Simulation summary

With hybrid DFT (HSE06), we obtain for Mo₄Ag₃ [Fmmm] an E_f of 0.55 eV per atom.

Calculations on Ti₅Co₄Al [P4/mmm] with r²SCAN+rVV10 yield an E_f of -0.42 eV per atom.

With DFT (PBEsol), we obtain for Pd₂Pt₂Cu [Cmcm] an E_f of -0.06 eV per atom.

With r²SCAN+SOC, we obtain for BaZnGa2 [Cmcm] an E_f of -0.42 eV per atom.